According to DFT (PBEsol), hafnium germanate (HfGeO4) (space group I-4m2) has a formation enthalpy of -2.62 eV/atom.